Simulation summary

AlCl3 (space group R-3), neutral Cl vacancy, 32-atom cell, Al-rich
functional: r²SCAN+D3(BJ)
formation enthalpy: 1.93 eV

Sc₂HfS₄ (space group Cmmm), neutral interstitial hydrogen atom (Hᵢ), supercell of 28 atoms
functional: r2SCAN
displacement d_max of the most displaced host atom: 0.213 Å